{"compound": "Sr3Au2Sn", "space_group": "P4/mmm", "system": "(101) surface, 10.8 Å film", "method": "r²SCAN", "surface energy [J/m^2]": 0.76}
{"compound": "trigonal Cu2 Ni3 Ru1", "space_group": "P3m1", "system": "(11-20) surface, 7.6 Å thin film", "method": "BEEF-vdW", "remark": "doubtful: it includes the strain energy of another functional's geometry", "surface energy [J/m^2]": 2.03}
{"compound": "HfTi3Ga2", "space_group": "Pmc21", "system": "(110) surface, 9.5 Å film", "method": "r²SCAN", "surface energy [J/m^2]": 2.05}
{"compound": "hexagonal Cu1 Se2", "space_group": "P63/mmc", "system": "(10-10) surface, 9.8 Å thin film", "method": "HSE06", "remark": "doubtful: it includes the strain energy of another functional's geometry", "surface energy [J/m^2]": 0.14}
{"compound": "rhombohedral Ag1 Ca4 Pt3", "space_group": "R-3m", "system": "(10-10) surface, 7.1 Å thin film", "method": "HSE06", "remark": "doubtful: it includes the strain energy of another functional's geometry", "surface energy [J/m^2]": 0.84}
{"compound": "Co2Ge3", "space_group": "C2/c", "system": "(010) surface, 4.9 Å film", "method": "MACE-MPA-0 (machine-learned potential)", "surface energy [J/m^2]": 0.94}
{"compound": "hexagonal Al1 Co5", "space_group": "P-62m", "system": "(10-10) surface, 3.7 Å thin film", "method": "EAM (force field)", "surface energy [J/m^2]": 2.29}
{"compound": "orthorhombic Au1 Cu2 Zn1", "space_group": "Pmm2", "system": "(110) surface, 10.8 Å thin film", "method": "r²SCAN", "surface energy [J/m^2]": 1.16}
{"compound": "TiTaO4", "space_group": "P2/c", "system": "(001) surface, 7.5 Å film", "method": "r2SCAN+rVV10", "surface energy [J/m^2]": 1.83}
{"compound": "orthorhombic Co1 Hf1 Si1", "space_group": "Pnma", "system": "(010) surface, 5.7 Å thin film", "method": "vdW-DF-C09", "remark": "doubtful: it includes the strain energy of another functional's geometry", "surface energy [J/m^2]": 2.94}
{"compound": "cubic Ba2 O6 Se1 Sr1", "space_group": "Fm-3m", "system": "(110) surface, 5.9 Å thin film", "method": "BLYP", "remark": "doubtful: it includes the strain energy of another functional's geometry", "surface energy [J/m^2]": 0.97}
{"compound": "pseudobrookite Sc2TiO5", "system": "(001) surface, 20.0 Å thin film", "method": "PBEsol", "surface energy [J/m^2]": 1.10}
{"compound": "Zr2Zn3", "space_group": "Fdd2", "system": "(100) surface, 4.6 Å film", "method": "r²SCAN", "surface energy [J/m^2]": 1.66}
{"compound": "tetragonal Nb1 Ta4 W1", "space_group": "P4/mmm", "system": "(110) surface, 9.2 Å thin film", "method": "LDA", "remark": "doubtful: it includes the strain energy of another functional's geometry", "surface energy [J/m^2]": 2.71}
{"compound": "CaIn2Ga2", "space_group": "I4/mmm", "system": "(100) surface, 4.6 Å film", "method": "HSE06", "remark": "doubtful: it includes the strain energy of another functional's geometry", "surface energy [J/m^2]": 0.58}
{"compound": "tetragonal Mo4 Rh5 Zn1", "space_group": "P4/mmm", "system": "(110) surface, 3.9 Å thin film", "method": "r²SCAN", "surface energy [J/m^2]": 2.64}
{"compound": "UAg2Tl2Se4", "space_group": "C2/m", "system": "(010) surface, 8.3 Å film", "method": "BEEF-vdW", "remark": "doubtful: it includes the strain energy of another functional's geometry", "surface energy [J/m^2]": 0.48}
{"compound": "orthorhombic Ag3 Au3 Mg2", "space_group": "Immm", "system": "(010) surface, 9.6 Å thin film", "method": "mBEEF", "remark": "doubtful: it includes the strain energy of another functional's geometry", "surface energy [J/m^2]": 0.68}
{"compound": "monoclinic Al1 Ni2 P1", "space_group": "P21/c", "system": "(010) surface, 5.4 Å thin film", "method": "HSE06", "remark": "doubtful: it includes the strain energy of another functional's geometry", "surface energy [J/m^2]": 1.51}
{"compound": "tetragonal Cd1 Mg2 O4 Zn1", "space_group": "I-42m", "system": "(100) surface, 9.4 Å thin film", "method": "LDA", "remark": "doubtful: it includes the strain energy of another functional's geometry", "surface energy [J/m^2]": 2.59}
{"compound": "tetragonal Nb3 Si2", "space_group": "P4/mbm", "system": "(101) surface, 7.7 Å thin film", "method": "SevenNet-l3i5 (machine-learned potential)", "surface energy [J/m^2]": 2.56}
{"compound": "rhombohedral O12 Sc6 Te1", "space_group": "R-3", "system": "(10-11) surface, 11.8 Å thin film", "method": "r2SCAN+D3(BJ)-ATM", "surface energy [J/m^2]": 1.74}
{"compound": "hexagonal La1 Ni1 Sb1", "space_group": "P63/mmc", "system": "(11-20) surface, 6.5 Å thin film", "method": "MACE-MPA-0 (machine-learned potential)", "surface energy [J/m^2]": 1.06}
{"compound": "tetragonal Nb8 W1", "space_group": "I4/mmm", "system": "(110) surface, 20.8 Å thin film", "method": "PET-OMAD-S (machine-learned potential)", "surface energy [J/m^2]": 2.15}
{"compound": "tetragonal Cd1 Cs2 Ge1 Te4", "space_group": "I-42m", "system": "(100) surface, 9.0 Å thin film", "method": "WC", "remark": "doubtful: it includes the strain energy of another functional's geometry", "surface energy [J/m^2]": 0.19}
{"compound": "orthorhombic Mg2 Ni2 Sc3", "space_group": "Cmmm", "system": "(110) surface, 7.2 Å thin film", "method": "r²SCAN", "surface energy [J/m^2]": 1.41}
{"compound": "tetragonal Pd7 V1", "space_group": "I4/mmm", "system": "(100) surface, 7.7 Å thin film", "method": "HSEsol", "remark": "doubtful: it includes the strain energy of another functional's geometry", "surface energy [J/m^2]": 1.86}
{"compound": "monoclinic Ag4 Cu1", "space_group": "C2/c", "system": "(001) surface, 9.2 Å thin film", "method": "HISS", "remark": "doubtful: it includes the strain energy of another functional's geometry", "surface energy [J/m^2]": 0.86}
{"compound": "orthorhombic Cd1 Ge1 Li2 S4", "space_group": "Pmn21", "system": "(010) surface, 13.6 Å thin film", "method": "r²SCAN", "surface energy [J/m^2]": 0.26}
{"compound": "tetragonal Hf1 N4 Nb1 Zr2", "space_group": "P4/mmm", "system": "(110) surface, 9.0 Å thin film", "method": "PBEsol", "surface energy [J/m^2]": 1.55}
{"compound": "orthorhombic Te1 Ti1", "space_group": "Pnma", "system": "(001) surface, 10.0 Å thin film", "method": "PBEsol", "surface energy [J/m^2]": 1.11}
{"compound": "hexagonal Mg5 Zn1", "space_group": "P-6m2", "system": "(11-20) surface, 9.4 Å thin film", "method": "r²SCAN", "surface energy [J/m^2]": 0.77}